Simulation summary

According to DFT (r2SCAN), Sr₂PbF₆ in Immm (temperature: 300 K) has a cubic forces at classical thermal displacements percent of harmonic of 24, a four phonon percent of heat carrying phonons scattering of 10 and a tunnelling percent of conductivity of 13.
At the DFT (r2SCAN) level, KNaS in Pnma (temperature: 300 K) shows a cubic forces at classical thermal displacements percent of harmonic of 24, a four phonon percent of heat carrying phonons scattering of 11 and a tunnelling percent of conductivity of 12.
According to r²SCAN+U, Bi₂NiGeO₆ in R3 (temperature: 300 K) has a cubic forces at classical thermal displacements percent of harmonic of 15, a four phonon percent of heat carrying phonons scattering of 7 and a tunnelling percent of conductivity of 12.
At the DFT (r2SCAN) level, wurtzite BeSe (temperature: 600 K) shows a cubic forces at classical thermal displacements percent of harmonic of 22, a four phonon percent of heat carrying phonons scattering of 23 and a tunnelling percent of conductivity of 0.00.
According to r²SCAN+rVV10, K₂SmP₂S₇ in C2 (temperature: 300 K) has a cubic forces at classical thermal displacements percent of harmonic of 18, a four phonon percent of heat carrying phonons scattering of 15 and a tunnelling percent of conductivity of 30.
At the DFT (r2SCAN) level, SrAg₂O₄ in I4₁/a (temperature: 300 K) shows a cubic forces at classical thermal displacements percent of harmonic of 16, a four phonon percent of heat carrying phonons scattering of 5 and a tunnelling percent of conductivity of 2.
At the DFT (r2SCAN) level, thorite (ThSiO₄) (temperature: 300 K) shows a cubic forces at classical thermal displacements percent of harmonic of 13, a four phonon percent of heat carrying phonons scattering of 4 and a tunnelling percent of conductivity of 2.
At the DFT (r2SCAN) level, ScGaTeO6 in P-31c (at 600 K) shows a cubic forces at classical thermal displacements percent of harmonic of 18, a four phonon percent of heat carrying phonons scattering of 5 and a tunnelling percent of conductivity of 10.
At the DFT (r2SCAN) level, chalcopyrite GaAlAs2 in I-42d (at 300 K) shows a cubic forces at classical thermal displacements percent of harmonic of 16, a four phonon percent of heat carrying phonons scattering of 9 and a tunnelling percent of conductivity of 1.
At the r²SCAN+U level, MgMnSi₂O₆ in C2/c (temperature: 600 K) shows a cubic forces at classical thermal displacements percent of harmonic of 19, a four phonon percent of heat carrying phonons scattering of 19 and a tunnelling percent of conductivity of 34.
According to DFT (r2SCAN), CaScIrO6 in P-31c (at 300 K) has a cubic forces at classical thermal displacements percent of harmonic of 17, a four phonon percent of heat carrying phonons scattering of 5 and a tunnelling percent of conductivity of 6.
At the r²SCAN+U level, Li₂Ni₃AsO₈ in R3̄ (temperature: 600 K) shows a cubic forces at classical thermal displacements percent of harmonic of 19, a four phonon percent of heat carrying phonons scattering of 5 and a tunnelling percent of conductivity of 6.
According to r²SCAN+rVV10, Sr₄SbNTe in Cmcm (temperature: 300 K) has a cubic forces at classical thermal displacements percent of harmonic of 17, a four phonon percent of heat carrying phonons scattering of 14 and a tunnelling percent of conductivity of 7.
According to DFT (r2SCAN), Au₂O₃ in Fdd2 (temperature: 300 K) has a cubic forces at classical thermal displacements percent of harmonic of 13, a four phonon percent of heat carrying phonons scattering of 5 and a tunnelling percent of conductivity of 1.
According to DFT (r2SCAN), alpha-Zr₂O(PO₄)₂ in C2/m (temperature: 600 K) has a cubic forces at classical thermal displacements percent of harmonic of 18, a four phonon percent of heat carrying phonons scattering of 28 and a tunnelling percent of conductivity of 26.
At the DFT (r2SCAN) level, beta′-Gd₂Mo₃O₁₂ (temperature: 300 K) shows a cubic forces at classical thermal displacements percent of harmonic of 14, a four phonon percent of heat carrying phonons scattering of 38 and a tunnelling percent of conductivity of 61.